Computed values

compound & symmetry & functional & remark & result \\
\hline
(112) BaLa$_{24}$As$_{23}$ surface & I4/mmm & r2SCAN+rVV10 & perhaps lowered by a distortion & γ$_{surf}$ 0.83 J m⁻² \\
MnTi$_{2}$O$_{6}$ & C2/m & r2SCAN+U & - & largest atomic magnetic moment 2.58 μB; saturation magnetization 0.00 T; magnetic energy difference ΔE = E$_{other}$ − E$_{FM}$ (lowest-energy other order) -3 meV per magnetic atom \\
Ni$_{8}$AlGe$_{7}$Te$_{8}$O$_{48}$ & P312 & r2SCAN+U & - & heat of formation -1.46 eV per atom \\
Co$_{5}$Ga$_{4}$Ge & R-3m & r²SCAN & - & bulk modulus 187 GPa \\
(110) Y$_{3}$NiAl$_{3}$TiO$_{12}$ surface & Ia-3 & r²SCAN & - & γ$_{surf}$ 1.73 J m⁻² \\
ordered Ga$_{0.5}$Al$_{0.5}$N & Pna2$_{1}$ & a search for surface states (r2SCAN) & may differ on a face or cut of like energy & surface band gap (semilocal DFT) 2.70 eV \\
ThPt$_{3}$ & Cmcm & r²SCAN & - & net magnetization 0.00 μ_B/atom \\
(111) Se$_{5}$S surface & C2 & r2SCAN+rVV10 & may be polar & γ$_{surf}$ 0.22 J m⁻² \\
(131) YNi$_{4}$Ru surface & Cmmm & r²SCAN & - & work function φ 4.20 eV \\
Sc3TaO7 & C2221 & HSE06 & - & theoretical E$_{g}$ 5.09 eV \\
Ti2BN & R-3m & r²SCAN & - & heat of formation -1.43 eV per atom \\
Cs$_{3}$Sc$_{6}$S$_{10}$ & Pm & r2SCAN+rVV10 & - & atomic volume 25.0 Å³ per atom \\